First-principles data

Ni2CuIn [P4/mmm] / SevenNet-0 (machine-learned potential) / VRH shear modulus G: 40.56 GPa / Young's modulus (Voigt–Reuss–Hill average): 111.4 GPa / relative energy vs. the I4/mmm polymorph: 15.65 meV per atom / isotropic Poisson ratio (VRH): 0.373 / polycrystalline longitudinal sound velocity: 4.662 km s⁻¹ / polycrystalline transverse sound velocity: 2.099 km s⁻¹
Ga5AlN4As2 [P3m1] / PET-MAD-S 1.6 (machine-learned potential) / VRH shear modulus G: 58.21 GPa / Young's modulus (Voigt–Reuss–Hill average): 151.5 GPa / stiffness matrix element C11: 188.7 GPa / stiffness matrix element C12: 85.97 GPa / stiffness matrix element C13: 87.27 GPa / stiffness matrix element C33: 255.4 GPa
vanadium aluminum carbide VAlC2 [P3m1] / PET-OMat-S (machine-learned potential) / VRH shear modulus G: 70.66 GPa / Young's modulus (Voigt–Reuss–Hill average): 184.1 GPa / stiffness matrix element C11: 290.4 GPa / stiffness matrix element C12: 189.9 GPa / stiffness matrix element C13: 72.83 GPa / stiffness matrix element C33: 210.6 GPa
calcium palladium silicide Ca2Pd3Si [R-3m] / SevenNet-0 (machine-learned potential) / VRH shear modulus G: 28.18 GPa / Young's modulus (Voigt–Reuss–Hill average): 76.90 GPa / stiffness matrix element C11: 131.6 GPa / stiffness matrix element C12: 69.30 GPa / stiffness matrix element C13: 73.49 GPa / stiffness matrix element C33: 159.0 GPa
La2NiZn intermetallic [R3m] / MACE-MPA-0 (machine-learned potential) (remark: doubtful: it relaxed to a cell whose proportions differ from the given one's by over 8%) / VRH shear modulus G: 16.24 GPa / Young's modulus (Voigt–Reuss–Hill average): 43.01 GPa / stiffness matrix element C11: 74.84 GPa / stiffness matrix element C12: 42.77 GPa / stiffness matrix element C13: 28.04 GPa / stiffness matrix element C33: 43.37 GPa
MoPt3Zn2 intermetallic [P4/mmm] / PET-OMat-S (machine-learned potential) / VRH shear modulus G: 75.86 GPa / Young's modulus (Voigt–Reuss–Hill average): 201.1 GPa / stiffness matrix element C11: 335.6 GPa / stiffness matrix element C12: 99.96 GPa / stiffness matrix element C13: 154.6 GPa / stiffness matrix element C33: 245.5 GPa
CoPt2Ni intermetallic [P2/m] / SevenNet-l3i5 (machine-learned potential) / VRH shear modulus G: 74.81 GPa / Young's modulus (Voigt–Reuss–Hill average): 203.8 GPa / isotropic Poisson ratio (VRH): 0.362 / polycrystalline longitudinal sound velocity: 4.719 km s⁻¹ / polycrystalline transverse sound velocity: 2.194 km s⁻¹ / Debye temperature from elastic constants: 308.5 K
Al6PAs5 [P-4m2] / GFN1-xTB (tight binding) / VRH shear modulus G: 29.29 GPa / Young's modulus (Voigt–Reuss–Hill average): 76.82 GPa / stiffness matrix element C11: 114.6 GPa / stiffness matrix element C12: 33.65 GPa / stiffness matrix element C13: 55.32 GPa / stiffness matrix element C33: 92.68 GPa
cobalt rhodium oxide Co3RhO8 [R-3m] / rVV10 (remark: doubtful) / VRH shear modulus G: 31.71 GPa / Young's modulus (Voigt–Reuss–Hill average): 84.31 GPa / stiffness matrix element C11: 304.9 GPa / stiffness matrix element C12: 108.3 GPa / stiffness matrix element C13: 25.03 GPa / stiffness matrix element C33: 61.10 GPa
beryllium cadmium zinc selenide Be3CdZn2Se6 [P3m1] / PET-OMat-S (machine-learned potential) / VRH shear modulus G: 29.92 GPa / Young's modulus (Voigt–Reuss–Hill average): 76.93 GPa / stiffness matrix element C11: 97.15 GPa / stiffness matrix element C12: 39.28 GPa / stiffness matrix element C13: 32.57 GPa / stiffness matrix element C33: 139.9 GPa
CsLaTe2 [R-3m] / PET-MAD-S 1.6 (machine-learned potential) / VRH shear modulus G: 14.61 GPa / Young's modulus (Voigt–Reuss–Hill average): 36.33 GPa / stiffness matrix element C11: 43.34 GPa / stiffness matrix element C12: 11.87 GPa / stiffness matrix element C13: 15.57 GPa / stiffness matrix element C33: 39.45 GPa
calcium yttrium selenide CaYSe2 [P4/mmm] / PET-OMAD-S (machine-learned potential) / VRH shear modulus G: 35.32 GPa / Young's modulus (Voigt–Reuss–Hill average): 90.84 GPa / stiffness matrix element C11: 111.1 GPa / stiffness matrix element C12: 77.89 GPa / stiffness matrix element C13: 21.95 GPa / stiffness matrix element C33: 170.4 GPa